DFT results

When TbNiSi3 (Cmmm) is calculated with r2SCAN meta-GGA, the formation energy is -0.72 eV per atom.

We ran r2SCAN meta-GGA on RbAu4Sn5 (I-4) and found that its formation energy is -0.13 eV per atom.